Computed values

Formula, Space group, Functional, Remark, Energy of formation [eV/atom], lab value
Sc4In2O, I4/mmm, r2SCAN+rVV10, -, -1.30, -
intermetallic Li2PdIn, F-43m, DFT-LDA, -, -0.53, -
calcium fluorotitanate (CaTiF6), Fm-3m, r2SCAN+rVV10+SOC, -, -3.93, -
intermetallic PdZr2, I4/mcm, r2SCAN meta-GGA, -, -0.49, -
Fe5Li, P4/mmm, HSE06 hybrid DFT, -, 0.09, -
ordered Mg0.5Cd0.5SnP2, I-4, PET-OMat-S (machine-learned potential), -, -0.22, -
Cs2Te, Fm-3m, r2SCAN+D3(BJ), -, -1.24, Cs2Te (Pnma): formation enthalpy -361.42 kJ/mol (solution calorimetry)
TaSi2C3, P63mc, r2SCAN+SOC, -, -0.11, -
ordered Cs0.75Rb0.25AsH, P1, HSE06 hybrid DFT, -, -0.34, -
Ga6P3As2Sb, P3m1, r2SCAN meta-GGA, -, -0.40, -
MnHgSeTe, P3m1, DFT (PBEsol), not the ground state, -0.08, -
ordered Cd0.5Zn0.5Te0.25S0.75, Cm, r2SCAN meta-GGA, -, -0.77, -